crystal & symmetry & system & method & remark & step-step interaction coefficient A (energy per unit length A/w², terrace width w) [meV Å] \\
\hline
NiAl (nickel monoaluminide) & Pm-3m & [001]-oriented step edge on the (110) face, unreconstructed, one layer high & r²SCAN+rVV10 on rescaled PBEsol geometries & not checked against measurements; fitted to a few narrow terraces & 563 \\